Calculated properties

| Compound | Symmetry | Case | Theory | Remark | Result |
|---|---|---|---|---|---|
| Ti2IBr3 | Pmn21 | - | r²SCAN+U+rVV10 | - | hole eff. mass (a direction) 4.6 mₑ; m_h* (∥ b) 8.0 mₑ |
| CdF8Sr3 | #139 | - | r²SCAN shifted to the HSE06 gap | - | energy at which direct absorption first reaches 1 per micrometre 7.64 eV; computed E_onset − E_g 0.34 eV; energy at which direct absorption first reaches 10 per micrometre 8.08 eV; direct absorption coefficient at 589 nm 0.00 per μm; ideal PCE at 0.5 μm absorber thickness (direct transitions only) 0.0 % |
| lanthanum yttrium sulfide | #11 | - | r2SCAN | - | C11 124 GPa; C12 49.6 GPa; C13 51.6 GPa; C22 146 GPa; C23 52.8 GPa; C33 123 GPa |
| Sr2FeGe2O7 | P21212 | - | r²SCAN+U | - | shear modulus μ 28.8 GPa; tensile modulus 77.2 GPa; Poisson's ratio σ 0.34; crystal density 4.48 g/cm^3; bulk modulus 79.6 GPa; A_U 0.42 |
| B24ScZr | #166 | - | r2SCAN | - | B–B nearest-neighbor distance 1.68 Å; nearest-neighbour bond length d(Sc–B) 2.75 Å; nearest-neighbour bond length d(Zr–B) 2.75 Å |
| CeSb2Se6Tl3 | #12 | 121Sb Mössbauer effect | r²SCAN+rVV10 | - | Sb IS vs. InSb -7.86 mm/s; quadrupolar coupling constant at the Sb nucleus 0.91 mm/s; zz component of the Sb electric-field-gradient tensor in its principal axis system -2.07 ×10²¹ V/m²; asymmetry parameter of the electric field gradient at Sb 0.26 |
| SrNi2P4 | I4/mmm | - | r2SCAN | metallic, and in good metals electrons carry most of the heat | K/μ 2.26; speed of sound (longitudinal) 6.20 km s⁻¹; shear wave velocity 3.27 km s⁻¹; average acoustic velocity 3.65 km s⁻¹; θ_D 424 K; minimum phonon thermal conductivity 1.1 W m⁻¹ K⁻¹ |
| AgIn5Se8 | C2 | - | r²SCAN+rVV10 | - | average net Bader charge per Ag atom 0.28 e; average net Bader charge per In atom 1.11 e; average net Bader charge per Se atom -0.73 e |
| F5NaPt | #15 | - | r2SCAN | - | electron band mass 1.60 mₑ |
| Au3Cu4Mg2 | #12 | - | r2SCAN | - | nearest-neighbour bond length d(Cu–Au) 2.68 Å; Cu–Cu nearest-neighbor distance 2.68 Å; nearest-neighbour bond length d(Mg–Cu) 2.69 Å |
| Ba3GeTe4 | #31 | - | r²SCAN+rVV10 | - | conduction-band density-of-states effective mass 1.4 mₑ; effective density of states for electrons at room temperature 4.3e+19 per cm³; energy offset of the second conduction band from the first 0.00 eV; hole effective mass 1.1 mₑ; effective hole mass for density of states calculations 1.8 mₑ; valence-band effective DOS at room temperature 5.9e+19 per cm³ |
| AsPd8S2 | #12 | - | r2SCAN | - | volume-normalized absorption cross section of a small nanosphere in water (400–700 nm) 17 μm²/μm³; volume-normalized absorption cross section of a small nanosphere in water (700–1350 nm) 5.4 μm²/μm³ |